Computed values

Crystal & Space group & Functional & Volume [Å³/atom] \\
\hline
Cd2SiGePAs3 & P1 & rSCAN & 24 \\